Computed values

Q: What does PBEsol on HSE06 geometries give for a scandium-on-gallium substitution next to a calcium-on-gallium substitution (ScGa–CaGa) in wurtzite gallium mononitride [P63mc, hexagonal] (charge 0, spin 1/2, about C1 symmetry, nucleus: Ga with 4 N at 1.93 to 1.95 Å, 3.36 Å from the atom with the most spin)?
A: The ⁶⁹Ga quadrupolar coupling constant CQ is -2.53 MHz and the ∫(ρ↑ − ρ↓) dV over the atom's Voronoi cell is -0.001 electrons.

Task: estimate the DD-PBE0 on HSE06 geometries result for K on Ga's site in β-Ga2O3 [C2/m] (charge +2, spin 2, on the Ga site with 4 O at a mean 1.84 Å, about C1 symmetry, nucleus: Ga with 6 O at 1.87 to 2.10 Å, 5.26 Å from the atom with the most spin) (remark: a lower, rearranged state exists; the ground state is unsure).
Answer: ⁶⁹Ga quadrupolar coupling constant CQ -19.7 MHz and ∫(ρ↑ − ρ↓) dV over the atom's Voronoi cell -0.008 electrons

Q: What does r2SCAN on HSE06 geometries give for a gallium-on-tin substitution next to an aluminum-on-tin substitution (GaSn–AlSn) in rutile tin(IV) oxide (charge -1, spin 1/2, about Cs symmetry, nucleus: Ga with 6 O at 1.95 to 2.23 Å, part of the defect, 2.23 Å from the atom with the most spin)?
A: The ⁶⁹Ga quadrupolar coupling constant CQ is 13.6 MHz and the ∫(ρ↑ − ρ↓) dV over the atom's Voronoi cell is -0.007 electrons.

Q: What does r2SCAN on HSE06 geometries give for a lithium-on-zinc substitution next to a gallium antisite on the zinc site (LiZn–GaZn) in InGaZnO4 (indium gallium zinc oxide) [P2/m, monoclinic] (Ga and Zn ordered in rows, charge +1, spin 1/2, about C1 symmetry, nucleus: Ga with 5 O at 1.87 to 2.15 Å, part of the defect, 4.14 Å from the atom with the most spin)?
A: The ⁶⁹Ga quadrupolar coupling constant CQ is 8.72 MHz and the ∫(ρ↑ − ρ↓) dV over the atom's Voronoi cell is 0.000 electrons.